Simulation summary

Q: What does hybrid DFT (HSE06) give for AsP<sub>3</sub> (#8)?
A: The theoretical energy band gap of an isolated layer is 2.54 eV.

Q: What does r2SCAN with HSE06 band edges give for the V<sub>N</sub> defect in Al<sub>5</sub>C<sub>3</sub>N (#194) (growth conditions giving the lowest defect formation energy) (remark: further charges may be stable)?
A: The E<sub>form</sub> at the VBM (q = +1) is -0.34 eV and the E<sub>form</sub> at the VBM (q = 0) is 1.96 eV.

Task: estimate the DFT (r2SCAN) result for a (0 0 1) slab of InV<sub>2</sub>O<sub>5</sub> (#63) (half a layer of InO termination above O).
Answer: average surface stress (f<sub>xx</sub> + f<sub>yy</sub>)/2 (positive in tension) 2.9 N/m

Q: What does hybrid DFT (HSE06) give for a (11-20) slab of Na<sub>6</sub>MnTe<sub>4</sub> (#186) (Na (out of NaTe) termination above Te (out of NaTe) and Na, from the bulk band edges)?
A: The electron affinity (EA) is 1.53 eV.

Task: estimate the DFT (r2SCAN) result for a (0 1 0) slab of Cu<sub>7</sub>Ag (#47) (4 Cu termination above Cu<sub>3</sub>Ag).
Answer: work function φ 4.47 eV

Task: estimate the DFT (r2SCAN) result for Te on P's site next to interstitial H in zinc-blende GaP (F-43m) (remark: Te_P–H_i(+2) is lower with its parts further apart).
Answer: (2+/0) defect level above the top of the valence band 0.35 eV

Q: What does r2SCAN with HSE06 band edges give for the La<sub>Sr</sub> defect in Sr<sub>2</sub>Zr<sub>3</sub>O<sub>8</sub> (#12) (growth conditions giving the lowest defect formation energy) (remark: further charges may be stable)?
A: The formation energy (E<sub>F</sub> = E<sub>g</sub>/2) is -1.90 eV.

Q: What does hybrid DFT (HSE06) give for the Cl<sub>i</sub> defect in calcium hydroxide chloride (#186)?
A: The (+/0) defect level above the top of the valence band is 2.08 eV, the (+/0) defect level below the bottom of the conduction band is 4.82 eV, the (0/−) defect level above the top of the valence band is 2.09 eV and the (0/−) defect level below the bottom of the conduction band is 4.80 eV.

Q: What does r2SCAN+U give for the (10-14) surface of ilmenite-type NiMnO3 (R-3) (ending in O over 2 O)?
A: The site-projected magnetic moment of the outermost Mn atoms is 2.56 μB and the site-projected magnetic moment of the outermost Ni atoms is 1.62 μB.

Q: What does r2SCAN+U give for a (2 1 0) slab of schafarzikite-type MnSb<sub>2</sub>O<sub>4</sub> (half a layer of Mn termination above SbO<sub>2</sub>)?
A: The surface energy is 0.51 J m-2.

Q: What does DFT (r2SCAN) give for P migration by the interstitial mechanism in YF3 (Pnma) (orthorhombic, charge -1)?
A: The [0 1 0] migration barrier is 1.11 eV and the three-dimensional diffusion barrier (upper limit) is 1.19 eV.

Task: estimate the DFT (r2SCAN) result for a (0001) slab of EuAuAs (#194) (half a layer of Eu termination above AuAs).
Answer: average surface stress (f<sub>xx</sub> + f<sub>yy</sub>)/2 (positive in tension) -0.1 N/m

Task: estimate the r2SCAN+rVV10 result for a random substitutional alloy of CdTe<sub>0.743</sub>Se<sub>0.257</sub> (#216).
Answer: average Cd–Te bond length 2.82 Å and average Cd–Se bond length 2.67 Å

Task: estimate the r2SCAN+U result for a (1 0 0) slab of manganese(II) metaphosphate (#15) (O termination above P, from the bulk band edges).
Answer: electron affinity (EA) 2.98 eV

Task: estimate the DFT (r2SCAN) result for a (0 1 0) slab of Cd<sub>4</sub>OS<sub>3</sub> (#31) (Cd<sub>2</sub>S<sub>2</sub> termination above CdO).
Answer: outward shift δz of outer Cd atoms with respect to mid-slab -0.49 Å and outward shift δz of outer S atoms with respect to mid-slab 0.17 Å

Q: What does r2SCAN with HSE06 band edges give for the V<sub>Nb</sub> defect in double perovskite barium indium niobate (remark: further charges may be stable)?
A: The number of singly occupied orbitals in the +3 charge state is 2, the number of singly occupied orbitals in the +2 charge state is 1, the number of singly occupied orbitals in the 0 charge state is 1, the number of singly occupied orbitals in the -1 charge state is 0.00 and the number of singly occupied orbitals in the -5 charge state is 0.00.